Computed values

Crystal; Symmetry; System; Theory; Result
monoclinic LaAuGe₂ (lanthanum gold germanide); No. 11; -; r2SCAN meta-GGA; "unit-cell parameter a 4.525 Å; b 4.411 Å; lattice parameter c 9.211 Å; ρ 8.990 g/cm^3; average nearest-neighbor distance 2.702 Å; mean Au–neighbor distance (5 nearest neighbors) 2.605 Å"
tetragonal Ru₂YGeP; No. 107; -; r2SCAN meta-GGA; "unit-cell parameter a 4.124 Å; lattice parameter c 9.730 Å"
tetragonal intermetallic Sc₃Zn₂Ga; No. 123; -; r2SCAN meta-GGA; "unit-cell parameter a 3.335 Å; lattice parameter c 9.982 Å"
Nb₂CSe₂; -; Si substitutional on C in a sheet, 1 out of 9; r2SCAN meta-GGA; "unit-cell parameter a 3.377 Å; geometric thickness (center to center of the outermost atoms) 5.989 Å; average of the 6 shortest interatomic distances from the doping site 2.499 Å; change in the in-plane area per atom 2.552 %"
Y2PdSe; R-3m; -; r2SCAN meta-GGA; "unit-cell parameter a 3.990 Å; lattice parameter c 21.27 Å; ρ 6.170 g/cm^3; average nearest-neighbor distance 2.878 Å; shortest interatomic distance d_min 2.848 Å"
tetragonal V₅MoSi₂ (vanadium molybdenum silicide); No. 115; Fe substitutional on vanadium (site 1 of 2), 1 out of 20; r2SCAN meta-GGA; "unit-cell parameter a 4.679 Å; lattice parameter c 4.732 Å; average of the 14 shortest interatomic distances from the doping site 2.717 Å; relative change in volume per atom -0.990 %"
In4NP2As; Pm; Si substituting for As, 1 in 4; r2SCAN meta-GGA; "unit-cell parameter a 6.993 Å; b 4.027 Å; lattice parameter c 7.073 Å; average of the 4 shortest interatomic distances from the doping site 2.549 Å; relative change in volume per atom -0.261 %"
WZ indium(III) phosphide; -; Ru substitutional on In, 1 out of 24; r2SCAN meta-GGA; "unit-cell parameter a 4.144 Å; lattice parameter c 6.839 Å; average of the 4 shortest interatomic distances from the doping site 2.285 Å; relative change in volume per atom -1.257 %"
tetragonal MnAlSi (manganese aluminum silicide); No. 129; -; r2SCAN meta-GGA; "unit-cell parameter a 3.781 Å; lattice parameter c 5.846 Å"
trigonal SiSb₄Te₇; No. 164; Bi substitutional on Te (site 4 of 4), 1 out of 28; r2SCAN+rVV10; "unit-cell parameter a 4.237 Å; lattice parameter c 24.01 Å; average of the 6 shortest interatomic distances from the doping site 3.039 Å; relative change in volume per atom -0.817 %"
cubic Rb₂CaCdF₆ (rubidium calcium cadmium fluoride); No. 225; Al substitutional on Cd, 1 out of 4; r2SCAN meta-GGA; "unit-cell parameter a 8.834 Å; average of the 6 shortest interatomic distances from the doping site 1.858 Å; relative change in volume per atom -0.988 %"
monoclinic Hf₃Zr₁₄WP₁₈ (hafnium zirconium tungsten phosphide); No. 5; -; r2SCAN meta-GGA; "unit-cell parameter a 12.35 Å; b 11.18 Å; lattice parameter c 10.52 Å"
orthorhombic Sn₄Sb₂TeSe; No. 42; -; r2SCAN meta-GGA; "unit-cell parameter a 8.696 Å; b 12.27 Å; lattice parameter c 8.845 Å"
Cu9SbAs2S12; I-42m; P substituting for As, 1 in 4; r2SCAN meta-GGA; "unit-cell parameter a 5.285 Å; lattice parameter c 31.60 Å; average of the 4 shortest interatomic distances from the doping site 2.109 Å; relative change in volume per atom -0.843 %"
tetragonal WTaGeSi₃; No. 99; vanadium substitutional on W, 1 out of 4; r2SCAN meta-GGA; "unit-cell parameter a 3.258 Å; lattice parameter c 8.063 Å; average of the 10 shortest interatomic distances from the doping site 2.638 Å; relative change in volume per atom -0.591 %"
tetragonal intermetallic MoCo₃; No. 139; Fe substitutional on Co (site 1 of 2), 4.17% Fe substitution; r2SCAN meta-GGA; "unit-cell parameter a 3.609 Å; lattice parameter c 7.073 Å; average of the 12 shortest interatomic distances from the doping site 2.553 Å; relative change in volume per atom 0.384 %"
monoclinic ZrKSe₂F; No. 11; -; r2SCAN meta-GGA; "unit-cell parameter a 7.655 Å; b 3.886 Å; lattice parameter c 9.018 Å"
Hf5RuZn4; P4/mmm; Y substituting for Hf (site 3 of 3), 10% Y; r2SCAN meta-GGA; "unit-cell parameter a 3.292 Å; lattice parameter c 16.47 Å; average of the 14 shortest interatomic distances from the doping site 3.103 Å; relative change in volume per atom 2.170 %"
monoclinic Sb₄As₂TeS₃; No. 8; -; HSE06+D3; "unit-cell parameter a 11.01 Å; b 3.998 Å; lattice parameter c 12.73 Å; ρ 5.554 g/cm^3; average nearest-neighbor distance 2.501 Å; cell angle beta (conventional cell) 113.3 °"
monoclinic TaTi₅O₁₂ (tantalum titanium oxide); No. 12; N substitutional on O (site 2 of 5), 1 out of 24; r2SCAN meta-GGA; "unit-cell parameter a 8.847 Å; b 6.574 Å; lattice parameter c 7.189 Å; average of the 3 shortest interatomic distances from the doping site 1.918 Å; relative change in volume per atom 0.099 %"
monoclinic lanthanum(III) tungstate (La₂W₃O₁₂); No. 15; Ru substitutional on W (4-fold site), 1 out of 6; HSE06 hybrid DFT; "unit-cell parameter a 7.938 Å; b 11.93 Å; lattice parameter c 11.64 Å; average of the 4 shortest interatomic distances from the doping site 1.756 Å; relative change in volume per atom -0.204 %"
monoclinic Sc₃SbTe₂; No. 15; -; r2SCAN meta-GGA; "unit-cell parameter a 7.223 Å; b 12.50 Å; lattice parameter c 7.229 Å; ρ 5.525 g/cm^3; average nearest-neighbor distance 2.907 Å; cell angle beta (conventional cell) 109.6 °"
orthorhombic Cs₄Cl₃Br; No. 65; Se substitutional on Cl (site 2 of 2), 1 out of 12; HSE06 hybrid DFT; "unit-cell parameter a 10.08 Å; b 14.29 Å; lattice parameter c 5.067 Å; average of the 6 shortest interatomic distances from the doping site 3.684 Å; relative change in volume per atom 1.115 %"
monoclinic SnCdAg₂STe₃; No. 8; Cu substitutional on Cd, 1 out of 4; r2SCAN meta-GGA; "unit-cell parameter a 8.584 Å; b 8.898 Å; lattice parameter c 7.670 Å; average of the 4 shortest interatomic distances from the doping site 2.539 Å; relative change in volume per atom -2.413 %"